First-principles data

two-atom system of uncharged O and Rh in free space, lowest electronic state found, the interaction energy over the bare nuclei's repulsion
functional: scalar-relativistic r2SCAN
remark: not checked against measurements
φ(r = 0.15 Å): 0.340
φ(r = 0.2 Å): 0.265
φ(r = 0.25 Å): 0.206
φ(r = 0.3 Å): 0.161
φ(r = 0.35 Å): 0.128
φ(r = 0.4 Å): 0.103

Ag substituting for Al at the Σ3 (112)[1-10] symmetric tilt grain boundary in CsCl-type RuAl, 4.59 solute atoms per nm²
functional: r²SCAN
remark: a lower, rearranged form isn't counted; the solute changed the boundary's structure
smallest distance between an silver atom and any ruthenium atom: 2.60 Å
smallest distance between an silver atom and any aluminum atom: 2.60 Å
Bader charge of the Ag solute: -0.54 e
change in grain boundary normal expansion with respect to the clean boundary: 0.05 Å